A (100)-oriented surface of Nb7Ru [I4/mmm] (9.1 Å film) was studied in DFT-HSE06 (remark: doubtful: it includes the strain energy of another functional's geometry), where its surface energy equals 2.5 J m⁻².